Simulation summary

Crystal; Space group; Case; Theory; Remark; Result
wurtzite GaN; P63mc; Gd on Ga's site, neutral, 1e20 defects/cm³; PBEsol (partly with r2SCAN force constants) + T-matrix and Boltzmann transport; "the same calculation in r2SCAN missed its lab check; from a small supercell, whose images affect the defect strongly"; "average phonon-defect relaxation rate 1/τ at 1 THz, force-constant change only 0.21 ns⁻¹; average phonon-defect relaxation rate 1/τ at 1.5 THz, force-constant change only 1.2 ns⁻¹; average phonon-defect relaxation rate 1/τ at 2 THz, force-constant change only 4.7 ns⁻¹; average phonon-defect relaxation rate 1/τ at 3 THz, force-constant change only 65 ns⁻¹; average phonon-defect relaxation rate 1/τ at 4 THz, force-constant change only 75 ns⁻¹; average phonon-defect relaxation rate 1/τ at 6 THz, force-constant change only 20 ns⁻¹"
scandium- and tungsten-doped TiO2 anatase (2 Sc and 1 W in place of titanium in 16 formula units); -; most stable ordering identified (P-4m2), optimized at zero stress, undistorted anatase axes labeled so that a ≤ b, single-domain state at 0 K and fixed strain; DFT-LDA; "the same calculation in r2SCAN+rVV10 missed its lab check; functionals give different space groups"; "lowest eigenvalue of ε(0) 23.0; median eigenvalue of the static permittivity tensor ε_s 65.9; static dielectric constant ε_s (largest principal component) 65.9"
polar o-Hf0.5Zr0.5O2 with 6.25% of the cations replaced by Al and 1.56% of the O sites left vacant as compensation; -; no applied stress, one SQS realization with cell contents Hf15Zr15Al2O63; DFT (PBEsol); not checked against measurements; "a lattice parameter 5.230 Å; b-axis lattice parameter 5.014 Å; lattice constant c 5.045 Å"
amorphous GaZnO_x (Ga/Zn = 1/1); -; "Ga atom (bonded to 4 O; 2.56 Å from the defect) at interstitial H (charge +1; as a hydroxyl; nearest metals Ga at 2.4 Å, Ga at 2.6 Å, Zn at 2.6 Å, Zn at 2.6 Å and Zn at 2.6 Å)"; LAK on r2SCAN geometries; "such values missed their lab check; a learned potential made the glass; includes a lasting rearrangement of the glass"; ⁷¹Ga QCC (C_Q) 25.8 MHz
reaction NbCp2* → Nb(cyclo[CCHCHCHCH])(Cp)* + H* on Si-terminated NbSi2(10-12); -; -; harmonic transition-state theory on RPBE//rev-vdW-DF2; -; "log10(k_f/s⁻¹) at 200 °C 12.9; log10(k_f/s⁻¹) at 300 °C 13.0; log10(k_f/s⁻¹) at 400 °C 13.1; log10 k_b (s⁻¹ per site, unit coverages) at 300 °C 5.1"
clean NiSi(010) (Pnma setting, b the shortest axis); -; "surface Ni atom (bonded to 4 Si, and to Ge of the adsorbate; 0.1 Å above the adsorbate-free surface's top heavy atom) beside reacted GeCl4 (split into Cl3Ge (on Ni and Si) and Cl (on Si)), surface concentration Γ = 0.89 nm⁻²"; r2SCAN ΔSCF on r2SCAN+rVV10 geometries; "its lab check passed, but had no case like this; the thin slab distorts; the surface is metastable, as it has a lower form; other products may be lower"; "ΔBE(Ni 2p3/2) vs. the substrate peak -0.34 eV; Ni 2p3/2 initial-state shift vs. the substrate line -0.38 eV; final-state component of the Ni 2p3/2 CLS (referenced to the substrate line) 0.04 eV"
gas-phase dissociation GeH3(NEt2) → GeH3 + NEt2; -; -; r2SCAN-D4//ωB97X-D3(BJ); not checked against measurements; bond dissociation energy (BDE) at 0 K 2.65 eV
amorphous GaZnO_x (Ga/Zn = 1/2); -; "O vacancy (charge +1; the missing O was bonded to 1 Ga and 3 Zn; nearest metals Ga at 2.0 Å, Zn at 2.2 Å, Zn at 2.3 Å, Zn at 2.7 Å and Zn at 3.3 Å)"; HSE06 hybrid DFT; "not checked against measurements; a learned potential made the glass"; energy relative to the average of the two neighboring charge states (positive if this form is never stable) 0.68 eV
amorphous multicomponent oxide with In, Ga and Zn cations in a mole ratio of 3:1:1; -; "metal with a share of the trapped electrons at an O vacancy holding one H (charge -1; with two electrons trapped on metals)"; HSE06 ΔSCF on r2SCAN geometries; "not checked against measurements; a learned potential made the glass; most sites may ionize in a larger cell; some sites include a lasting rearrangement of the glass; most sites are probably less stable than at charge +1"; "Ga 2p XPS BE shift variability between sites where the probed atom is Ga (1 SD, n = 5) 0.31 eV; In 3d XPS BE shift variability between sites where the probed atom is In (1 SD, n = 10) 0.29 eV"
Cu(hfac)(vtms) adsorbed on Al-terminated θ-CuAl2(001) precovered with 15.9 Al per nm²; -; 1.83 nm² cell, hfac: hexafluoroacetylacetonate, vtms: vinyltrimethylsilane, SiC5H12; optB88-vdW//rev-vdW-DF2; "the same calculation in rev-vdW-DF2 missed its lab check on clean surfaces; the surface itself rearranges; a bond is so stretched that an adsorbate may be little more than its pieces; an adsorbed state may be short-lived; it may split as it lands"; "adsorption energy E_ads (negative = bound) -3.26 eV; ΔΔE_ads vs. clean surface (positive = weaker binding) 0.42 eV"
hydroxylated m-ZrO2(-111) with 4.5 bridging OH/nm²; -; "reaction O-H* + HfCl4 → O-HfCl3* + HCl at a full inhibitor layer of (dimethylamino)trimethylsilane (bound by SiMe3(NMe2) + H* → SiC3H9* + C2H7N; 3.0 per nm²), supercell area 1.33 nm², p_gas = 10 Pa"; transition-state theory on ωB97M-V//r2SCAN+rVV10; "not checked against measurements; a higher saddle may lie on the way; from a constrained structure, not a true saddle; the separated products may be too high; the true top may be higher; with estimated vibrations"; "base-10 logarithm of the per-site net rate in s⁻¹ at 150 °C, assuming no competing reactions -18.6; base-10 logarithm of the per-site net rate in s⁻¹ at 250 °C, assuming no competing reactions -14.6; base-10 logarithm of the per-site net rate in s⁻¹ at 350 °C, assuming no competing reactions -11.9"
the reaction CH3NCH2* → CH3NCH* + H* on Cu(111); -; -; harmonic transition-state theory on rev-vdW-DF2; this method missed its lab check on barriers; "log10(k_f/s⁻¹) at 200 °C 2.8; log10(k_f/s⁻¹) at 300 °C 4.5; log10(k_f/s⁻¹) at 400 °C 5.7; log10 k_b (s⁻¹ per site, unit coverages) at 300 °C 6.9; log10 of the reaction probability per incident gas molecule at 300 °C -5.7"
amorphous In-Ga-Zn oxide (In:Ga:Zn = 1:3:6); -; "In atom (neighbours O at 2.06, 2.09, 2.15, 2.15 and 2.20 Å; nearest metal Zn at 2.97 Å; 5.11 Å from the defect) at an O vacancy holding one H (charge 0; as H on metal; the missing O was bonded to 1 In, 2 Ga and 1 Zn; nearest metals Ga at 1.7 Å, Ga at 1.9 Å, Zn at 1.9 Å, In at 2.6 Å and Ga at 3.2 Å)"; LAK on r2SCAN geometries; "a learned potential made the glass; this form is never the stable one in HSE06"; "s-channel spin population in the atom's projector augmented-wave sphere 0.002 electrons; spin-up minus spin-down p occupancy of the atom's PAW sphere 0.002 electrons; d-orbital spin population in the atom's PAW sphere 0.001 electrons"
an O vacancy with added N near the interface of amorphous Al2O3 on bixbyite In2O3(001); -; 7.3 Å into the bixbyite In2O3 from interface 1; r2SCAN meta-GGA; "one site in one model; shallow levels aren't counted; includes a wider rearrangement of the stack"; "thermodynamically stable charge state q at E_F = E_v of bixbyite In2O3 3 e; energetically favoured charge state with the Fermi level at the CB edge of bixbyite-phase In2O3 -1 e"
Pd_Mo in MoSi2(112) (tetragonal, Si-terminated, site depth 1.1 Å); -; -; RPBE on rescaled rev-vdW-DF2 geometries; "the same calculation in rev-vdW-DF2 missed its lab check on pure metals; metastable, as a structure with a displaced host atom lies lower"; "reaction energy ΔE for host + Pd(s) → Pd-substituted host + Mo(s) 0.83 eV; segregation energy E_seg with respect to the same type of site at a depth of 5.0 Å (negative if this site is favoured) -0.86 eV"
gaseous Si3H8; -; -; PBE0-D3(BJ); -; "permanent electric dipole moment 0.09 D; orbital energy of the HOMO, ε_HOMO -8.02 eV; theoretical HOMO-LUMO gap (E_LUMO − E_HOMO) 7.62 eV; zero-point vibrational energy (ZPVE) 173.0 kJ mol⁻¹; standard absolute entropy, 298 K 343 J/(mol K)"